Simulation summary

Q: What does DFT (r2SCAN) give for trisodium hexafluoroaluminate [I4/mmm, no. 139] (at a pressure of 15 GPa)?
A: The computed Eg is 6.61 eV.